{"compound": "Pca2₁ ZrO₂ with 6.25% Lu on cation sites, compensated by vacancies on 1.56% of O sites", "system": "(001)-oriented film at -2% epitaxial strain, biaxial, one Zr₃₀Lu₂O₆₃ special quasirandom structure, uniform switching through the Pbcm phase, oxygen ions passing through the cation planes", "method": "r2SCAN+rVV10", "remark": "this method missed its lab check; real films switch at far lower fields", "intrinsic Ec from the steepest slope of the path (forward) [MV/cm]": 17.4, "Ec (intrinsic, max. path slope, backward) [MV/cm]": 16.6}
{"compound": "amorphous InGaZnO₄ with 6.9 OH groups/nm²", "system": "surface Ga atom (bonded to 4 O, and to N of the adsorbate; 1.0 Å below the adsorbate-free surface's top heavy atom) beside the adsorbed product of the step O-Hf(NMe2)3* + H2O → O-Hf(NMe2)2(OH)* + HNMe2 (earlier: Hf(NMe2)4 binds at O-H and loses NMe2 as HNMe2), adsorbed at an areal density of 0.86/nm²", "method": "r2SCAN ΔSCF on r2SCAN+rVV10 geometries", "remark": "its lab check passed, but had no case like this; one small patch, and a learned potential made the glass; the surface is metastable, as it has a lower form; its calibration, in a metal, may not carry over; the product may have lower forms", "Ga 2p3/2 core-level binding energy (CLBE, from the surface's pre-adsorption vacuum level, aligned to one measured peak) [eV]": 1121.82}
{"compound": "CH₃CHCHC(CH₃)O* → CH₃CCHC(CH₃)O* + H* on Co/Si-terminated CoSi₂(110)", "method": "harmonic transition-state theory on optB88-vdW//rev-vdW-DF2", "remark": "the same calculation in rev-vdW-DF2 missed its lab check on barriers", "log₁₀ of the forward rate constant kf (s⁻¹) at 200 °C": 4.1, "log₁₀ of the forward rate constant kf (s⁻¹) at 300 °C": 5.8, "log₁₀ of the forward rate constant kf (s⁻¹) at 400 °C": 6.9, "log10 of the reverse rate constant in s⁻¹ at 300 °C, per site at unit coverages": 6.6, "log10 of the reactive sticking probability at 300 °C": 0.0}
{"compound": "rock-salt MgO", "system": "V_O-B_Mg, charge +2, Cs symmetry, local vibrational mode: the highest of 4", "method": "PBEsol at r2SCAN's lattice", "remark": "its lab check passed, but had no case like this", "vibrational frequency in the harmonic approximation [cm-1]": 1140}
{"compound": "a Si vacancy near the interface of SiO2 on relaxed Si0.5Ge0.5(001)", "system": "3.3 Å into the Si0.5Ge0.5 from interface 2, at a site bonded to 2 Ge + 2 Si, Fermi level at the VBM of Si0.5Ge0.5, against Si", "method": "DFT-r2SCAN", "remark": "one site in one model; a nearby site is lower; a lower state of another sort isn't counted; not checked against measurements", "formation energy (q = -1) [eV]": 3.38, "formation energy (q = -2) [eV]": 3.97}
{"compound": "cubic Y2O3", "space_group": "Ia-3", "system": "Al on Y's site next to F on O's site, charge +1, on the Y site with 6 O at 2.25 to 2.33 Å", "method": "DFT-r2SCAN", "remark": "such values missed their lab check", "O 1s XPS binding energy shift from the pristine host (initial-state approximation, one atom 1.9 Å away from the defect center) [eV]": 0.41, "initial-state O 1s core-level binding-energy shift relative to the perfect crystal (single atom 2.0 Å from the defect center, lower value of the 2 inequivalent sites at that distance) [eV]": 0.41, "initial-state chemical shift of the oxygen 1s binding energy, referenced to the perfect lattice, for the atom with the higher value of 2 distinct kinds lying 2.0 Å from the centre of the defect [eV]": 0.47, "O 1s XPS binding energy shift from the pristine host (initial-state approximation, one atom 3.3 Å away from the defect center) [eV]": 0.43, "initial-state O 1s core-level binding-energy shift relative to the perfect crystal (single atom 3.4 Å from the defect center, lower value of the 2 inequivalent sites at that distance) [eV]": -0.25, "initial-state chemical shift of the oxygen 1s binding energy, referenced to the perfect lattice, for the atom with the higher value of 2 distinct kinds lying 3.4 Å from the centre of the defect [eV]": 0.30}
{"compound": "Ge-I", "system": "P_Ge-Bi_Ge, at the measured lattice, charge 0, C3v symmetry, local vibrational mode: the only one, 2-fold degenerate", "method": "RPBE", "ω_harm (64-site cell, 1 k-point) [cm-1]": 358}
{"compound": "Ag_Al defect in the topmost plane of the Al-terminated (100) surface of NiAl", "method": "BEEF-vdW on rescaled rev-vdW-DF2 geometries", "remark": "the same calculation in rev-vdW-DF2 missed its lab check on pure metals", "ΔE_seg (this site minus the equivalent site at 5.7 Å depth) [eV]": -1.82}